compound; space group; case; functional; remark; net magnetic moment [μB/atom]
VS2; R-3m; -0.8% biaxial strain in the (0001) plane; LDA (VWN); -; 0.00
FePb2; P4_2/mnm, #136; -; DFT (r2SCAN); not the ground state; 0.87